With HSE06 + spin-orbit coupling, we obtain for electrons in orthorhombic AlF5Tl2 [Cmcm, no. 63] a Seebeck coefficient (1e+18 cm⁻³ doping, 900 K) of -646 μV K⁻¹, a Seebeck coefficient (1e+19 cm⁻³ doping, 900 K) of -448 μV K⁻¹, a Seebeck coefficient (1e+20 cm⁻³ doping, 900 K) of -255 μV K⁻¹ and a Seebeck coefficient (1e+21 cm⁻³ doping, 900 K) of -91 μV K⁻¹.